Computed values

* Al$_7$BN$_8$ (Cm), interstitial gold atom, an ordered alloy: DFT-r2SCAN (remark: the spin is unsure; a lower state may be missing) local moment on the Au atom (charge -2, in its PAW sphere) 0.04 μB